Within rev-vdW-DF2//r2SCAN+rVV10, the reaction Br* + H* → HBr(g) (recombinative desorption) at the two atoms of the upper terrace's last dimer (Ge-Br and Ge-H) on otherwise clean Si(001)-(2×1) with rebonded SB step edges (periodic surface cell, 4.73 nm²) (remark: not checked against measurements; a structure isn't fully relaxed; the steps were kept buckled, though a level form with spins is lower in some methods) is found to have a ΔE to the non-interacting products (reaction energy) of 1.78 eV.
the reaction Zr(cyclo[CCHCHCHCH])(CH3)2(Cp)* → Zr(CH3)2(Cp)* + cyclo[CCHCHCHCH]* on Si-terminated ZrSi2(021) (axes c < a < b) was studied in RPBE//rev-vdW-DF2 (remark: this method puts whole depositions too far uphill), where its surface reaction energy ΔE, each adsorbate in its own cell equals -0.01 eV.
Within rev-vdW-DF2, the reaction Hf(Cp)* + H* → Hf* + CpH* on Hf/N-terminated HfN(100) (remark: this method puts whole depositions too far uphill) is found to have a surface reaction energy ΔE, each adsorbate in its own cell of 1.70 eV.
the reaction Ru(C6H6)(chd)* → Ru(C6H6)* + chd* on Al/Ru-terminated RuAl(110) (chd: 1,3-cyclohexadiene) was studied in r2SCAN+rVV10//rev-vdW-DF2 (remark: this method puts whole depositions too far uphill; the slab's lower magnetic state isn't used), where its surface reaction energy ΔE, each adsorbate in its own cell equals -2.59 eV.
Within r2SCAN+rVV10//rev-vdW-DF2, CHC(O)CHC(O)O* + O* → CC(O)CHC(O)O* + OH* on Pt(111) (remark: not checked against measurements) is found to have a surface reaction energy ΔE, each adsorbate in its own cell of 0.08 eV.
the step *Ir(acac)3 + *O → *Ir(CH3C(O)CHC(CH2)O)(acac)2 + *OH on the (100) facet of iridium (acac: acetylacetonate) was studied in rev-vdW-DF2 (remark: this method puts whole depositions too far uphill), where its surface reaction energy ΔE, each adsorbate in its own cell equals -1.68 eV.
Within r2SCAN+rVV10, the reaction H* + H* → H2(g) (recombinative desorption) at two bonded surface atoms (Ga-H and As-H) on (110)-oriented GaAs with an otherwise clean surface and −3.0% in-plane biaxial strain (periodic surface cell, 1.27 nm²) (remark: not checked against measurements) is found to have a ΔE to the non-interacting products (reaction energy) of 0.12 eV, a ΔE_rxn (adsorbed products, before desorption) of 0.05 eV and an energy of desorption of the gaseous product of 0.07 eV.
Within r2SCAN+rVV10//rev-vdW-DF2, the reaction HI* → H* + I* on Rh(111) precovered with 9.9 CO per nm² (1.01 nm² cell) (remark: not checked against measurements; the layer rearranges into a higher form than its reference, and a lower one may exist; the slab's lower magnetic state isn't used) is found to have a surface reaction energy ΔE, each adsorbate in its own cell of -1.25 eV.
The reaction Si-O + HBr → Si-Br + H-O of one molecule with one Si-O bond in a-SiOCN (11 at.% H, Si40O40N18C10H14 supercell) (lowest-lying among such bonds considered) was studied in r2SCAN on r2SCAN+rVV10 geometries (remark: the same calculation in r2SCAN+rVV10 missed its lab check on reaction energies; the glass is a bond-switching model), where its ΔEr with respect to the isolated gas molecule and the empty glass host (exothermic if < 0) equals -0.05 eV.
Within RPBE//rev-vdW-DF2, SiHCl3(ads) → SiHCl2(ads) + Cl(ads) on Si-terminated CoSi2(111), iPr-dad-precovered at 0.7 nm⁻² (1.49 nm² cell, iPr-dad: 1,4-diisopropyl-1,4-diazabutadiene) (remark: not checked against measurements) is found to have a surface reaction energy ΔE, each adsorbate in its own cell of -0.55 eV.
the reaction CH3C(C)CH3* → CH3C(C)CH2* + H* on Al-terminated D023-ZrAl3(110) was studied in RPBE//rev-vdW-DF2 (remark: not checked against measurements), where its surface reaction energy ΔE, each adsorbate in its own cell equals 0.32 eV.
Within optB88-vdW//rev-vdW-DF2, the dissociation of adsorbed CH3CH2OH into adsorbed CH3CHOH and H on Mo(110) at an EtCp precoverage of 2.3 nm⁻² (cell cross-section 1.75 nm^2) (remark: not checked against measurements) is found to have a surface reaction energy ΔE, each adsorbate in its own cell of -0.54 eV.
Within optB88-vdW//rev-vdW-DF2, bond scission in adsorbed SiHF yielding SiF* + H* on the Ni/Si termination of NiSi(010) (Miller indices for b < a < c) (remark: not checked against measurements) is found to have a surface reaction energy ΔE, each adsorbate in its own cell of -0.30 eV.
cleavage of CO2* into CO* and O* on Ru(10-15) with 8.9 CO per nm² preadsorbed (cell cross-section 1.35 nm^2) was studied in r2SCAN+rVV10//rev-vdW-DF2 (remark: not checked against measurements; the layer rearranges into a higher form than its reference, and a lower one may exist; the search may have missed a lower arrangement of the layer), where its surface reaction energy ΔE, each adsorbate in its own cell equals -0.46 eV.
splitting of chemisorbed CH3CHCH2 into adsorbed CH3CCH2 and a hydrogen adatom on Al-terminated NiAl(100) was studied in RPBE//rev-vdW-DF2 (remark: not checked against measurements), where its surface reaction energy ΔE, each adsorbate in its own cell equals 0.25 eV.
The etch step (*Ge)GeF3 + HF(g) + HF(g) → *GeH + GeF4(g) + HF(g) (HF breaking the last Ge-Ge back bond, with a second HF as the proton's relay; once the site has reacted with 2 HF) on H-terminated Ge(111) (one H per surface Ge atom) (supercell cross-section 1.25 nm²) was studied in HSE06-D3(BJ)//r2SCAN+rVV10 with a ωB97M-V cluster correction (remark: not checked against measurements; may include the relief of strain in an etched pit; other bonds change too), where its E(adsorbed products) − E(separated reactants) equals 0.80 eV.
Within RPBE//rev-vdW-DF2, SiH3CH3* dissociation to SiH2CH3* + H* on the (112) face of Si-terminated tetragonal WSi2 carrying 4.8 CH3 per nm² (cell cross-section 1.24 nm^2) (remark: not checked against measurements; the surface itself rearranges) is found to have a surface reaction energy ΔE, each adsorbate in its own cell of 0.51 eV.
Within rev-vdW-DF2, the reaction cyclo[CH2CH2CH2CHCH]* → cyclo[CH2CH2CHCHCH]* + H* on Mo/N-terminated β-Mo2N(001) (remark: not checked against measurements) is found to have a surface reaction energy ΔE, each adsorbate in its own cell of -0.47 eV.
Within rev-vdW-DF2, CF3CCHC(CF2)O* → CF2CCHC(CF2)O* + F* on θ-CuAl2(101) (Al/Cu-terminated) (remark: not checked against measurements) is found to have a surface reaction energy ΔE, each adsorbate in its own cell of -1.23 eV.
The etch step *OH + *OH → *O + H2O(g) (H2O forming from OH and a neighbouring OH; once the site has reacted with 2 HBr) on bare bixbyite Y2O3(111) slab (supercell cross-section 1.94 nm²) was studied in HSE06-D3(BJ)//r2SCAN+rVV10 (remark: not checked against measurements; other bonds change too; the initial surface may have a lower form), where its reaction energy (to the separated products, at the best site found) equals 3.04 eV.
the reaction NiHCl* + H* → NiCl* + H2* on Ni(111) was studied in optB88-vdW//rev-vdW-DF2 (remark: this method puts whole depositions too far uphill), where its surface reaction energy ΔE, each adsorbate in its own cell equals 0.94 eV.
the surface reaction SiF2I2(a) → SiF2I(a) + I(a) on the Si termination of hexagonal MoSi2(10-11) was studied in r2SCAN+rVV10//rev-vdW-DF2 (remark: not checked against measurements; the surface itself rearranges), where its surface reaction energy ΔE, each adsorbate in its own cell equals -1.56 eV.
the reaction MoBr4* + Si* → MoBr3* + SiBr* on Si-terminated Mo3Si(110) precovered with 17.7 Si per nm² (1.35 nm² cell) was studied in RPBE//rev-vdW-DF2 (remark: this method puts whole depositions too far uphill; the surface itself rearranges; an adsorbed state may be short-lived; the search may have missed a lower arrangement of the layer), where its surface reaction energy ΔE, each adsorbate in its own cell equals -1.56 eV.
O abstraction from adsorbed cyclo[CH(O)CHCHCHCH] by the Cu(111) surface to form Cp(ads) and O(ads) was studied in r2SCAN+rVV10//rev-vdW-DF2 (remark: not checked against measurements), where its surface reaction energy ΔE, each adsorbate in its own cell equals -0.79 eV.